(11-20) LuTlPo2 surface (space group R-3m, #166), 6.6 Å thin film by HSE → electron affinity χ 3.4 eV
intermetallic ZrPt5Zn4 (space group P4/mmm, #123) by HSE → theoretical energy gap 0.0 eV
ThOI2 (space group R3m), sheet, 2 layers by r2SCAN+D3(BJ) → electron affinity χ 4.1 eV
(3 1 1) intermetallic Ni3In surface (space group Pm-3m, #221), 4.4 Å thin film by HSE (remark: doubtful) → E_vac − EF 4.3 eV
Ba2SnBi2 (space group P4/mbm), neutral Ba vacancy, 30-atom cell by r2SCAN+SOC → density of states within about 0.4 eV of the Fermi energy 0.432 states/eV per atom
strontium calcium bismuth oxide SrCa4Bi2O2 (space group Pmm2, #25) by r²SCAN → transverse elastic wave velocity in the polycrystal 2.537 km/s, elastic-constant Debye temperature TD 285.6 K
iridium rhodium zinc silicide IrRhZnSi (space group F-43m, #216), (1 1 0) face, 8.4 Å thin film by HSEsol (remark: doubtful: it includes the strain energy of another functional's geometry) → surface energy σ 1.7 J/m²
(1 1 0) intermetallic Ti5Pd surface (space group P4/mmm, #123), 8.2 Å thin film by PET-OMat-S (machine-learned potential) → surface energy σ 1.6 J/m²
intermetallic Ti2CuAl3 (space group P3m1, #156) by EAM (force field) → Voigt–Reuss–Hill shear modulus 26.11 GPa, modulus of elasticity (Hill average) 70.39 GPa, elastic tensor component C11 126.9 GPa, elastic tensor component C12 70.64 GPa, elastic tensor component C13 44.55 GPa, elastic tensor component C33 124.3 GPa
Ca2Rh2As (space group P-1), Bi substituting for As, 1 in 6 by OFR2 (remark: doubtful: it includes the strain energy of another functional's geometry) → substitution energy E_sub 1.1 eV
Ti2CSi MAX phase, Bi on the Si site, 1/8 substitution by GGA-PBEsol → density of states within about 0.4 eV of the Fermi energy 0.389 states/eV per atom
(0 0 1) intermetallic TiNb5Mo6 surface (space group Immm, #71), 13.5 Å thin film by HISS (remark: doubtful: it includes the strain energy of another functional's geometry) → surface energy σ 2.9 J/m²
Cs4CaF5 (space group I4/m) by GGA-PBEsol → lowest zone-center optical phonon frequency (negative if imaginary) 33.11 cm-1
Zr4N5 (space group I4/m), (100) surface, 3.6 Å film by MS0 (remark: doubtful: it includes the strain energy of another functional's geometry) → surface energy σ 1.5 J/m²
intermetallic TiVMoCo (space group P4mm, #99), Cu on the Co site, 1/8 substitution by GGA-PBEsol → substitution energy E_sub 0.5 eV
(0 1 0) zirconium titanate surface (space group P2/c, #13), 10.2 Å thin film by PBEsol+U (remark: doubtful: it includes the strain energy of another functional's geometry) → surface energy σ 0.8 J/m²